Relaxed structures from a DFT study of Cl on O's site in a stack of monoclinic HfO2(010) between TiN(001) electrodes with 3.7 more O per nm²

They can include metastable forms and reference structures, such as a clean host or a free molecule. Learned potentials proposed many of the starting structures, and made any amorphous part.

A periodic cell (ClHf56N60O119Ti60), relaxed in r2SCAN:
296
Lattice="10.59 0 0 3.6134 10.0883 0 -0.6001 1.0899 30.2853" pbc="T T T"
N 4.67 1.225 0.087
N 11.137 2.077 0.112
N 7.02 2.891 0.097
N 2.926 3.767 0.056
N 9.384 4.552 0.114
N 11.79 6.218 0.091
N 7.653 7.101 0.098
N 3.525 7.969 0.083
N 10.008 8.756 0.123
N 5.918 9.678 0.056
N 5.298 5.446 0.166
Ti 8.769 0.364 2.133
N 6.721 0.794 2.11
N 2.605 1.65 2.12
N 9.083 2.468 2.123
N 4.97 3.316 2.121
N 11.455 4.156 2.126
N 3.235 5.851 2.131
N 9.707 6.663 2.123
N 5.598 7.546 2.112
N 12.067 8.353 2.116
N 7.965 9.207 2.137
N 3.848 10.054 2.106
Ti 4.674 1.202 2.169
Ti 11.136 2.07 2.151
Ti 7.021 2.903 2.182
Ti 2.916 3.748 2.175
Ti 9.393 4.559 2.183
N 7.339 4.997 2.151
Ti 5.297 5.432 2.203
Ti 11.765 6.245 2.187
Ti 7.649 7.107 2.194
Ti 3.542 7.959 2.177
Ti 10.006 8.772 2.179
Ti 5.912 9.651 2.166
Ti 4.97 3.31 4.247
Ti 5.597 7.539 4.238
Ti 12.069 8.371 4.242
N 8.773 0.373 4.262
Ti 6.723 0.787 4.264
N 4.661 1.216 4.268
Ti 2.599 1.645 4.272
N 11.139 2.059 4.275
Ti 9.089 2.462 4.267
N 7.029 2.891 4.275
N 2.917 3.743 4.268
Ti 11.457 4.149 4.298
N 9.396 4.569 4.272
Ti 7.338 4.982 4.3
N 5.286 5.422 4.274
Ti 3.233 5.849 4.278
N 11.763 6.26 4.268
Ti 9.703 6.671 4.26
N 7.65 7.099 4.263
N 3.539 7.951 4.265
N 10.018 8.778 4.269
Ti 7.966 9.211 4.291
N 5.907 9.63 4.262
Ti 3.847 10.058 4.271
Ti 5.287 5.414 6.343
Ti 7.639 7.088 6.334
Ti 8.776 0.363 6.386
N 6.717 0.782 6.417
Ti 4.648 1.23 6.368
N 2.601 1.638 6.426
Ti 0.552 2.067 6.406
N 9.087 2.466 6.431
Ti 7.023 2.869 6.371
N 4.971 3.313 6.401
Ti 2.931 3.747 6.358
N 11.458 4.168 6.42
Ti 9.392 4.562 6.359
N 7.337 4.974 6.426
N 3.229 5.857 6.414
Ti 11.759 6.276 6.35
N 9.701 6.669 6.407
N 5.597 7.523 6.388
Ti 3.543 7.962 6.354
N 12.071 8.364 6.412
Ti 10.02 8.773 6.362
N 7.965 9.204 6.416
Ti 5.914 9.616 6.355
N 3.852 10.053 6.414
N 8.775 0.357 8.425
N 2.929 3.764 8.412
N 5.282 5.419 8.439
N 11.737 6.302 8.447
N 7.638 7.074 8.372
N 3.552 7.967 8.426
N 5.915 9.628 8.441
N 4.651 1.207 8.452
N 7.016 2.844 8.484
Ti 11.498 4.253 8.538
N 9.41 4.552 8.454
Ti 3.272 5.925 8.546
Ti 9.646 6.622 8.547
N 10.009 8.753 8.482
Ti 7.98 9.235 8.545
Ti 6.741 0.81 8.566
Ti 2.582 1.599 8.552
N 0.563 2.09 8.607
Ti 9.137 2.485 8.591
Ti 7.307 4.919 8.562
Ti 5.7 7.497 8.624
Ti 3.834 9.974 8.562
Ti 4.885 3.325 8.655
Ti 11.992 8.334 8.664
O 9.284 6.638 10.444
O 5.811 7.558 10.434
O 4.872 3.262 10.464
O 1.205 4.304 10.508
O 7.327 4.547 10.476
O 3.235 6.323 10.45
O 8.175 9.286 10.506
O 3.634 9.864 10.533
O 6.973 0.801 10.565
O 2.385 1.539 10.607
O 9.232 2.253 10.576
O 11.788 8.523 10.591
Hf 0.63 2.478 11.167
Hf 6.531 2.708 11.347
Hf 4.2 7.993 11.427
Hf 9.827 8.359 11.386
Hf 12.436 10.409 11.605
Hf 7.16 10.487 11.863
Hf 2.597 5.155 11.957
Hf 8.131 5.617 11.959
O 5.168 1.477 12.483
O 10.418 1.411 12.679
O 5.669 9.123 12.727
O 4.16 6.5 12.782
O 9.618 6.781 12.814
O 1.199 3.824 12.947
O 6.576 4.047 12.948
O 2.991 9.024 12.922
O 11.011 9.225 12.907
O 7.734 1.662 12.99
O 9.133 4.246 13.017
O 8.381 9.136 13.046
O 3.82 4.039 13.086
O 12.197 6.418 13.151
O 6.894 6.574 13.173
O 2.573 1.414 13.354
Hf 5.285 5.345 13.972
Hf 10.591 5.37 13.995
Hf 4.506 10.41 13.957
Hf 9.756 10.515 13.974
Hf 12.359 8.104 14.343
Hf 7.945 3.183 14.437
Hf 7.101 8.184 14.419
Hf 2.631 3.112 14.49
O 6.271 2.079 15.184
O 5.443 7.051 15.173
O 10.73 7.06 15.212
O 1 1.98 15.251
O 3.287 9.468 15.422
O 1.398 4.509 15.538
O 5.9 9.518 15.514
O 11.204 9.524 15.464
O 8.556 9.612 15.538
O 4.076 4.516 15.563
O 6.731 4.518 15.593
O 9.354 4.488 15.557
O 9.005 1.939 15.66
O 2.747 7.089 15.832
O 3.626 2.048 15.905
O 8.054 7.127 15.854
Hf 5.267 3.147 16.637
Hf 10.577 3.097 16.561
Hf 4.493 8.107 16.563
Hf 9.753 8.201 16.57
Hf 12.6 10.257 16.801
Hf 2.635 5.406 17.024
Hf 7.11 10.445 17.039
Hf 7.945 5.456 17.061
O 10.455 1.399 17.725
O 4.341 6.468 17.735
O 9.648 6.529 17.75
O 5.08 1.464 17.856
Cl 7.7 1.762 18.045
O 1.185 4.042 18.07
O 3.057 9.011 18.109
O 5.676 9.075 18.065
O 10.989 9.162 18.058
O 3.825 4.036 18.162
O 6.457 4.137 18.152
O 9.133 4.115 18.238
O 8.319 9.064 18.178
O 2.496 1.444 18.474
O 6.988 6.522 18.509
O 12.288 6.502 18.483
Hf 5.224 5.45 19.216
Hf 10.583 5.452 19.192
Hf 4.441 10.459 19.183
Hf 9.626 10.422 19.264
Hf 2.554 3.156 19.619
Hf 7.005 8.208 19.644
Hf 12.316 8.226 19.616
Hf 7.852 3.432 19.803
O 0.84 2.1 20.324
O 6.19 2.15 20.341
O 5.284 7.174 20.327
O 10.598 7.187 20.322
O 3.131 9.609 20.639
O 1.337 4.552 20.744
O 3.977 4.559 20.677
O 5.779 9.607 20.745
O 8.414 9.612 20.692
O 11.079 9.653 20.707
O 6.607 4.66 20.837
O 9.293 4.652 20.751
O 8.811 2.153 21.025
O 3.491 2.101 21.075
O 2.65 7.149 21.077
O 7.946 7.172 21.117
Hf 5.177 3.179 21.811
Hf 10.515 3.183 21.795
Hf 4.335 8.223 21.792
Hf 9.656 8.218 21.815
Hf 2.594 5.434 22.239
Hf 7.021 10.483 22.239
Hf 12.347 10.525 22.211
Hf 7.894 5.521 22.331
O 5.108 1.48 22.912
O -0.15 1.493 22.953
O 4.287 6.514 22.965
O 9.587 6.564 23.01
O 10.932 9.114 23.248
O 1.174 4.037 23.289
O 3.802 4.031 23.313
O 6.454 4.093 23.319
O 2.95 9.124 23.287
O 5.59 9.087 23.275
O 8.247 9.11 23.281
O 9.131 4.098 23.355
O 7.787 1.54 23.584
O 1.6 6.532 23.605
O 2.461 1.439 23.697
O 6.911 6.559 23.703
Hf 9.723 10.509 24.335
Hf 5.239 5.446 24.408
Hf 10.58 5.429 24.415
Hf 4.374 10.426 24.4
Hf 2.584 3.115 24.846
Hf 7.866 3.224 24.829
Hf 12.313 8.223 24.823
Hf 7.047 8.286 24.873
O 6.17 2.117 25.46
O 10.701 7.17 25.635
O 5.425 7.051 25.662
O 8.528 9.584 25.741
O 0.97 1.874 25.822
O 3.957 4.491 25.789
O 3.185 9.368 25.809
O 1.321 4.392 25.895
O 9.341 4.594 25.882
O 5.746 9.579 25.885
O 11.138 9.774 25.865
O 2.702 6.834 26.014
O 8.901 2.116 26.131
O 6.673 4.499 26.089
O 8.153 7.135 26.073
O 3.555 2.059 26.344
Hf 5.191 3.131 26.948
Hf 4.187 8.005 26.871
Hf 9.744 8.432 26.85
Hf 10.484 3.202 27.211
Hf 2.511 5.252 27.43
Hf 8.127 5.612 27.386
Hf 5.814 10.915 27.476
Hf 8.087 1.043 27.631
O 10.068 1.272 28.244
O 6.341 1.986 28.213
O 11.141 5.088 28.225
O 1.739 2.724 28.255
O 8.703 3.749 28.287
O 4.163 4.321 28.318
O 11.138 9.304 28.308
O 6.525 6.045 28.393
O 3.052 6.968 28.382
O 9.112 7.278 28.376
O 5.007 9.069 28.351
O 7.463 10.351 28.362
Ti 10.933 5.276 30.149
N 8.159 1.433 30.22
Ti 6.637 6.113 30.199
Ti 7.451 10.285 30.169
Ti 3.195 11.125 30.228
Ti 6.141 1.922 30.266
Ti 1.979 2.713 30.259
Ti 8.502 3.637 30.259
Ti 4.356 4.373 30.271
Ti 2.69 6.987 30.279
Ti 9.065 7.684 30.268
Ti 5.03 8.692 30.258
Ti 11.427 9.358 30.273

A periodic cell (ClHf56N60O119Ti60), relaxed in r2SCAN:
296
Lattice="10.59 0 0 3.6134 10.0883 0 -0.6001 1.0899 30.2853" pbc="T T T"
N 4.668 1.225 0.089
N 11.134 2.077 0.118
N 7.019 2.889 0.1
N 2.924 3.765 0.063
N 9.382 4.551 0.123
N 11.787 6.215 0.098
N 7.651 7.1 0.103
N 3.523 7.967 0.089
N 10.005 8.754 0.128
N 5.918 9.677 0.058
N 5.296 5.446 0.172
Ti 8.767 0.363 2.135
N 6.718 0.793 2.113
N 2.602 1.649 2.124
N 9.081 2.466 2.127
N 4.968 3.315 2.123
N 11.452 4.155 2.13
N 3.232 5.849 2.135
N 9.704 6.662 2.126
N 5.596 7.546 2.115
N 12.065 8.351 2.12
N 7.962 9.207 2.139
N 3.846 10.053 2.109
Ti 4.672 1.202 2.171
Ti 11.133 2.069 2.154
Ti 7.018 2.902 2.185
Ti 2.914 3.747 2.179
Ti 9.391 4.558 2.188
N 7.336 4.996 2.154
Ti 5.295 5.431 2.207
Ti 11.763 6.244 2.191
Ti 7.647 7.106 2.198
Ti 3.541 7.957 2.181
Ti 10.003 8.771 2.182
Ti 5.909 9.651 2.168
Ti 4.967 3.308 4.249
Ti 5.594 7.538 4.24
Ti 12.066 8.371 4.244
N 8.77 0.372 4.265
Ti 6.72 0.786 4.264
N 4.658 1.215 4.271
Ti 2.595 1.644 4.277
N 11.135 2.058 4.278
Ti 9.085 2.46 4.272
N 7.025 2.89 4.277
N 2.914 3.742 4.27
Ti 11.454 4.147 4.3
N 9.393 4.568 4.274
Ti 7.335 4.981 4.301
N 5.283 5.42 4.276
Ti 3.23 5.848 4.279
N 11.76 6.259 4.27
Ti 9.699 6.67 4.262
N 7.647 7.098 4.264
N 3.536 7.95 4.266
N 10.015 8.777 4.271
Ti 7.962 9.211 4.293
N 5.904 9.629 4.263
Ti 3.843 10.058 4.271
Ti 5.283 5.412 6.342
Ti 11.756 6.274 6.348
Ti 7.635 7.087 6.332
Ti 8.772 0.362 6.386
N 6.713 0.781 6.418
Ti 4.644 1.229 6.37
N 2.597 1.637 6.428
Ti 0.549 2.066 6.411
N 9.083 2.466 6.432
Ti 7.018 2.868 6.372
N 4.968 3.312 6.403
Ti 2.928 3.746 6.359
N 11.454 4.167 6.42
Ti 9.387 4.562 6.359
N 7.333 4.973 6.426
N 3.226 5.856 6.413
N 9.697 6.669 6.406
N 5.593 7.523 6.387
Ti 3.541 7.961 6.353
N 12.067 8.363 6.412
Ti 10.015 8.772 6.361
N 7.961 9.204 6.417
Ti 5.911 9.617 6.356
N 3.848 10.052 6.414
N 8.77 0.355 8.422
N 2.926 3.764 8.413
N 5.279 5.419 8.437
N 11.733 6.302 8.442
N 7.633 7.073 8.369
N 3.55 7.966 8.423
N 5.91 9.629 8.441
N 4.648 1.206 8.455
N 7.01 2.843 8.486
Ti 11.491 4.258 8.534
N 9.405 4.553 8.451
Ti 3.269 5.921 8.545
Ti 9.641 6.622 8.544
N 10.004 8.752 8.482
Ti 7.974 9.233 8.544
Ti 6.734 0.806 8.566
Ti 2.579 1.601 8.551
N 0.557 2.092 8.624
Ti 9.127 2.485 8.584
Ti 7.302 4.923 8.562
Ti 5.694 7.495 8.62
Ti 3.832 9.971 8.559
Ti 4.884 3.325 8.654
Ti 11.99 8.332 8.658
O 3.228 6.321 10.442
O 9.274 6.637 10.435
O 5.81 7.553 10.43
O 4.879 3.27 10.464
O 11.786 4.312 10.498
O 7.325 4.553 10.473
O 8.167 9.28 10.502
O 3.628 9.855 10.522
O 6.971 0.792 10.563
O 2.381 1.544 10.619
O 9.202 2.253 10.571
O 11.787 8.515 10.584
Hf 0.612 2.48 11.129
Hf 6.54 2.706 11.335
Hf 4.197 7.989 11.417
Hf 9.825 8.356 11.375
Hf 12.434 10.399 11.596
Hf 2.598 5.146 11.95
Hf 7.157 10.483 11.858
Hf 8.128 5.618 11.959
O 5.178 1.465 12.453
O 10.431 1.394 12.641
O 5.666 9.116 12.72
O 4.162 6.487 12.762
O 9.629 6.768 12.796
O 1.203 3.823 12.931
O 6.573 4.047 12.944
O 2.988 9.014 12.911
O 11.008 9.22 12.893
O 7.751 1.653 13.011
O 9.125 4.236 13.009
O 8.378 9.124 13.04
O 3.814 4.028 13.086
O 12.207 6.409 13.154
O 6.9 6.57 13.187
O 2.616 1.38 13.403
Hf 4.5 10.408 13.946
Hf 5.272 5.349 13.971
Hf 10.591 5.359 13.985
Hf 9.744 10.509 13.957
Hf 12.35 8.099 14.334
Hf 7.916 3.198 14.433
Hf 7.081 8.19 14.422
Hf 2.613 3.108 14.483
O 0.882 2.047 15.124
O 6.204 2.109 15.115
O 5.404 7.084 15.145
O 10.711 7.068 15.189
O 3.254 9.484 15.4
O 11.184 9.538 15.44
O 1.39 4.518 15.545
O 9.342 4.492 15.532
O 5.884 9.543 15.534
O 8.535 9.606 15.524
O 4.061 4.522 15.55
O 6.711 4.534 15.587
O 2.725 7.1 15.849
O 8.83 2.017 15.88
O 8.02 7.128 15.872
O 3.551 2.081 15.99
Hf 5.276 3.148 16.626
Hf 10.58 3.106 16.579
Hf 4.472 8.129 16.572
Hf 9.74 8.192 16.562
Hf 12.559 10.278 16.766
Hf 2.653 5.401 17.017
Hf 7.967 5.431 17.047
Hf 7.138 10.433 17.038
O 0.092 1.313 17.543
O 5.313 1.404 17.724
O 4.381 6.448 17.705
O 9.671 6.495 17.719
O 10.97 9.129 18.022
O 1.217 4.026 18.066
O 6.524 4.036 18.139
O 3.055 9.008 18.101
O 5.696 9.052 18.063
O 3.862 4.016 18.168
O 9.158 4.072 18.225
O 8.325 9.053 18.184
O 1.729 6.484 18.502
O 7.022 6.46 18.54
O 2.636 1.388 18.579
Cl 8.302 1.362 18.767
Hf 5.24 5.43 19.209
Hf 10.6 5.449 19.195
Hf 4.459 10.45 19.167
Hf 9.651 10.424 19.271
Hf 2.561 3.154 19.626
Hf 7.01 8.196 19.64
Hf 12.32 8.225 19.614
Hf 7.844 3.477 19.801
O 0.769 2.123 20.252
O 6.134 2.178 20.287
O 5.264 7.167 20.296
O 10.585 7.188 20.298
O 3.133 9.618 20.636
O 3.971 4.561 20.669
O 9.289 4.682 20.736
O 5.778 9.592 20.749
O 8.411 9.619 20.683
O 1.332 4.551 20.754
O 6.586 4.678 20.845
O 11.063 9.612 20.767
O 3.435 2.131 21.144
O 2.638 7.157 21.087
O 7.934 7.182 21.137
O 8.713 2.273 21.234
Hf 5.173 3.179 21.817
Hf 10.507 3.184 21.81
Hf 4.335 8.221 21.786
Hf 9.66 8.221 21.822
Hf 2.595 5.432 22.242
Hf 7.026 10.474 22.241
Hf 12.347 10.53 22.239
Hf 7.903 5.52 22.338
O -0.102 1.474 22.931
O 5.15 1.457 22.878
O 4.3 6.506 22.953
O 9.602 6.559 23.007
O 1.182 4.032 23.3
O 3.811 4.029 23.319
O 6.465 4.083 23.32
O 2.958 9.12 23.295
O 5.596 9.078 23.276
O 8.254 9.105 23.289
O 10.934 9.106 23.279
O 9.146 4.109 23.378
O 1.611 6.528 23.617
O 2.498 1.415 23.734
O 7.826 1.503 23.666
O 6.923 6.549 23.716
Hf 5.243 5.44 24.408
Hf 10.587 5.429 24.426
Hf 4.387 10.417 24.407
Hf 9.724 10.508 24.352
Hf 7.869 3.225 24.84
Hf 12.312 8.226 24.829
Hf 2.588 3.112 24.854
Hf 7.048 8.285 24.877
O 6.143 2.136 25.445
O 10.701 7.172 25.643
O 5.421 7.049 25.658
O 0.965 1.872 25.825
O 3.958 4.489 25.793
O 3.185 9.368 25.817
O 8.526 9.583 25.751
O 1.321 4.388 25.904
O 9.345 4.596 25.896
O 5.745 9.572 25.896
O 11.133 9.777 25.891
O 2.701 6.833 26.022
O 6.675 4.501 26.099
O 8.152 7.135 26.079
O 8.891 2.125 26.159
O 3.547 2.062 26.365
Hf 4.189 8.001 26.873
Hf 9.741 8.429 26.86
Hf 5.188 3.127 26.957
Hf 10.481 3.204 27.22
Hf 2.511 5.253 27.433
Hf 8.117 5.609 27.386
Hf 5.804 10.913 27.488
Hf 8.092 1.03 27.648
O 6.343 1.977 28.211
O 11.143 5.09 28.233
O 10.078 1.267 28.252
O 1.738 2.727 28.263
O 8.705 3.758 28.299
O 4.163 4.325 28.323
O 11.138 9.291 28.323
O 6.519 6.05 28.399
O 3.052 6.967 28.388
O 9.109 7.273 28.384
O 5.003 9.063 28.357
O 7.457 10.345 28.365
N 8.157 1.43 30.221
Ti 10.931 5.275 30.152
Ti 6.635 6.113 30.204
Ti 7.447 10.283 30.172
Ti 3.194 11.124 30.235
Ti 6.14 1.919 30.272
Ti 1.979 2.713 30.261
Ti 8.499 3.638 30.262
Ti 4.355 4.373 30.274
Ti 2.688 6.986 30.282
Ti 9.062 7.684 30.271
Ti 5.027 8.688 30.261
Ti 11.427 9.353 30.28

A periodic cell (ClHf56N60O119Ti60), relaxed in HSE06:
296
Lattice="10.59 0 0 3.6134 10.0883 0 -0.6001 1.0899 30.2853" pbc="T T T"
Ti 6.739 0.855 0.026
Ti 2.576 1.603 0.004
Ti 9.103 2.571 0.016
Ti 4.942 3.283 0.024
Ti 3.298 5.905 0.026
Ti 9.655 6.581 0.013
Ti 5.634 7.602 0.009
Ti 12.012 8.255 0.035
N 4.664 1.229 0.131
N 7.022 2.884 0.14
N 2.927 3.765 0.102
N 11.789 6.213 0.128
N 7.652 7.097 0.13
N 3.519 7.973 0.121
N 5.909 9.677 0.105
N 11.137 2.075 0.169
N 9.386 4.549 0.16
N 5.295 5.447 0.2
N 10.002 8.749 0.166
N 6.716 0.793 2.112
N 2.602 1.648 2.125
N 9.084 2.469 2.13
N 4.966 3.318 2.125
N 11.457 4.155 2.134
N 3.234 5.851 2.134
N 9.703 6.658 2.127
N 5.597 7.545 2.113
N 12.062 8.345 2.122
N 7.962 9.204 2.144
N 3.842 10.053 2.111
Ti 8.76 0.358 2.178
Ti 4.677 1.2 2.208
Ti 11.136 2.075 2.189
Ti 7.01 2.918 2.225
Ti 2.922 3.754 2.217
Ti 9.391 4.565 2.226
N 7.334 4.997 2.157
Ti 5.296 5.438 2.237
Ti 11.765 6.241 2.224
Ti 7.643 7.099 2.228
Ti 3.543 7.949 2.217
Ti 9.995 8.758 2.216
Ti 5.911 9.642 2.208
Ti 4.961 3.3 4.248
Ti 5.595 7.544 4.236
Ti 12.066 8.381 4.237
N 8.771 0.373 4.272
Ti 6.726 0.784 4.255
N 4.658 1.214 4.269
Ti 2.589 1.645 4.285
N 11.135 2.056 4.268
Ti 9.09 2.449 4.265
N 7.027 2.887 4.278
N 2.915 3.741 4.271
Ti 11.455 4.135 4.309
N 9.394 4.566 4.273
Ti 7.334 4.974 4.304
N 5.283 5.421 4.275
Ti 3.228 5.846 4.278
N 11.76 6.258 4.269
Ti 9.702 6.671 4.262
N 7.647 7.096 4.264
N 3.536 7.951 4.266
N 10.015 8.775 4.268
Ti 7.969 9.217 4.294
N 5.903 9.63 4.261
Ti 3.84 10.067 4.279
Ti 8.768 0.354 6.349
Ti 4.641 1.229 6.332
Ti 7.016 2.876 6.33
Ti 2.938 3.757 6.324
Ti 9.385 4.57 6.321
Ti 5.288 5.418 6.311
Ti 11.753 6.274 6.315
Ti 7.634 7.078 6.301
Ti 3.541 7.952 6.314
Ti 10.007 8.762 6.322
Ti 5.92 9.599 6.314
N 6.713 0.781 6.416
N 2.601 1.635 6.428
Ti 0.556 2.07 6.367
N 9.086 2.465 6.429
N 4.969 3.313 6.397
N 11.458 4.171 6.417
N 7.332 4.972 6.427
N 3.228 5.858 6.412
N 9.695 6.665 6.405
N 5.595 7.519 6.383
N 12.063 8.361 6.408
N 7.963 9.199 6.414
N 3.846 10.048 6.41
N 7.634 7.07 8.339
N 8.768 0.354 8.369
N 4.652 1.2 8.411
N 7.02 2.841 8.438
N 2.93 3.768 8.373
N 9.409 4.545 8.418
N 5.278 5.42 8.409
N 11.732 6.302 8.412
N 3.545 7.967 8.385
N 10.001 8.751 8.442
N 5.908 9.632 8.4
Ti 6.738 0.825 8.536
Ti 2.583 1.572 8.51
Ti 11.507 4.264 8.493
Ti 7.296 4.918 8.529
Ti 3.277 5.933 8.517
Ti 9.63 6.611 8.513
Ti 7.988 9.232 8.508
Ti 3.827 9.947 8.517
N 0.565 2.093 8.59
Ti 9.134 2.506 8.555
Ti 4.875 3.331 8.602
Ti 5.704 7.494 8.578
Ti 11.969 8.322 8.62
O 4.873 3.253 10.407
O 7.325 4.54 10.448
O 3.22 6.328 10.413
O 9.271 6.632 10.403
O 5.797 7.578 10.382
O 6.982 0.835 10.514
O 9.231 2.244 10.515
O 1.215 4.29 10.461
O 11.763 8.533 10.541
O 8.184 9.286 10.472
O 3.613 9.84 10.473
O 2.395 1.512 10.565
Hf 0.633 2.456 11.066
Hf 6.507 2.714 11.321
Hf 4.196 7.987 11.388
Hf 9.822 8.342 11.354
Hf 12.432 10.406 11.556
Hf 7.158 10.466 11.836
Hf 2.592 5.152 11.928
Hf 8.122 5.611 11.935
O 5.174 1.457 12.436
O 10.442 1.386 12.587
O 4.159 6.485 12.732
O 5.665 9.121 12.703
O 9.623 6.761 12.768
O 1.204 3.844 12.916
O 6.568 4.054 12.932
O 2.982 9.019 12.883
O 11.004 9.227 12.864
O 7.746 1.658 12.988
O 9.114 4.247 13.009
O 8.372 9.126 13.025
O 3.807 4.041 13.072
O 12.201 6.414 13.137
O 6.899 6.568 13.17
O 2.601 1.391 13.362
Hf 4.497 10.415 13.918
Hf 9.747 10.509 13.94
Hf 5.266 5.357 13.957
Hf 10.59 5.362 13.973
Hf 12.349 8.102 14.313
Hf 7.91 3.198 14.42
Hf 7.08 8.184 14.411
Hf 2.605 3.11 14.462
O 0.88 2.047 15.108
O 6.207 2.105 15.104
O 5.404 7.086 15.132
O 10.712 7.072 15.172
O 3.254 9.485 15.383
O 11.188 9.533 15.426
O 1.388 4.511 15.54
O 4.059 4.519 15.54
O 9.341 4.487 15.528
O 5.885 9.538 15.52
O 8.537 9.598 15.512
O 6.709 4.525 15.583
O 2.725 7.105 15.838
O 8.834 2.019 15.87
O 8.021 7.127 15.866
O 3.555 2.08 15.97
Hf 5.271 3.146 16.616
Hf 10.578 3.104 16.57
Hf 4.469 8.13 16.562
Hf 9.74 8.188 16.556
Hf 12.563 10.281 16.754
Hf 2.652 5.406 17.009
Hf 7.966 5.43 17.043
Hf 7.138 10.436 17.029
O 0.082 1.316 17.541
O 5.303 1.408 17.724
O 4.375 6.452 17.7
O 9.665 6.496 17.716
O 10.966 9.138 18.016
O 1.212 4.033 18.064
O 6.518 4.042 18.139
O 3.052 9.015 18.091
O 5.694 9.06 18.057
O 3.857 4.026 18.164
O 9.152 4.08 18.229
O 8.321 9.063 18.184
O 1.722 6.486 18.499
O 7.016 6.46 18.539
O 2.626 1.393 18.569
Cl 8.298 1.36 18.765
Hf 5.239 5.434 19.209
Hf 10.6 5.451 19.197
Hf 4.462 10.454 19.166
Hf 9.648 10.427 19.272
Hf 2.56 3.153 19.627
Hf 7.009 8.193 19.642
Hf 12.319 8.225 19.612
Hf 7.841 3.475 19.804
O 0.78 2.122 20.262
O 6.142 2.178 20.294
O 5.268 7.169 20.299
O 10.59 7.189 20.302
O 3.135 9.612 20.635
O 3.973 4.554 20.672
O 9.29 4.673 20.744
O 8.415 9.612 20.689
O 1.333 4.545 20.76
O 5.782 9.588 20.752
O 11.065 9.608 20.767
O 6.588 4.671 20.853
O 3.447 2.128 21.144
O 2.642 7.159 21.091
O 7.94 7.181 21.143
O 8.722 2.269 21.234
Hf 5.171 3.177 21.828
Hf 10.507 3.184 21.821
Hf 4.334 8.223 21.792
Hf 9.66 8.219 21.831
Hf 12.348 10.535 22.248
Hf 2.597 5.438 22.25
Hf 7.906 5.52 22.349
Hf 7.03 10.477 22.25
O -0.108 1.475 22.944
O 5.147 1.46 22.897
O 4.299 6.508 22.96
O 9.603 6.556 23.017
O 1.18 4.04 23.314
O 3.81 4.039 23.331
O 6.465 4.088 23.337
O 2.959 9.127 23.3
O 5.598 9.088 23.282
O 8.256 9.11 23.3
O 10.935 9.115 23.287
O 9.144 4.114 23.399
O 1.612 6.526 23.636
O 2.495 1.421 23.744
O 7.827 1.503 23.685
O 6.923 6.548 23.73
Hf 5.244 5.446 24.419
Hf 10.588 5.431 24.448
Hf 4.392 10.419 24.421
Hf 9.73 10.51 24.374
Hf 12.313 8.227 24.842
Hf 2.586 3.113 24.872
Hf 7.871 3.22 24.867
Hf 7.054 8.278 24.891
O 6.156 2.128 25.485
O 5.422 7.051 25.675
O 10.705 7.171 25.66
O 0.971 1.868 25.849
O 3.964 4.49 25.809
O 3.195 9.36 25.818
O 8.532 9.573 25.765
O 1.325 4.382 25.933
O 9.35 4.592 25.925
O 5.749 9.565 25.91
O 11.131 9.762 25.913
O 6.677 4.498 26.119
O 2.705 6.843 26.051
O 8.154 7.139 26.11
O 8.881 2.134 26.211
O 3.552 2.071 26.383
Hf 4.194 8.01 26.896
Hf 9.745 8.425 26.884
Hf 5.187 3.144 26.98
Hf 10.483 3.197 27.259
Hf 8.118 5.611 27.414
Hf 2.514 5.268 27.454
Hf 5.837 10.905 27.502
Hf 8.071 1.048 27.704
O 10.047 1.275 28.305
O 6.331 2.006 28.262
O 1.726 2.682 28.312
O 8.72 3.775 28.347
O 11.169 5.072 28.275
O 4.146 4.318 28.354
O 6.532 6.024 28.448
O 3.055 6.972 28.42
O 9.116 7.267 28.413
O 5.003 9.075 28.383
O 11.12 9.309 28.362
O 7.464 10.359 28.422
Ti 10.951 5.283 30.19
Ti 6.626 6.113 30.246
Ti 7.458 10.275 30.223
N 8.15 1.427 30.254
Ti 3.184 11.102 30.262
